Simulation summary

Compound	Symmetry	Method	Result
arsenopyrite-type OsAsS	-	DFT-HSE06	calculated min. direct gap 2.17 eV
Cu2HgSiTe3S	Cm	DFT-HSE06	calculated min. direct gap 0.91 eV; calculated electronic band gap E<sub>g</sub> with SOC included 0.68 eV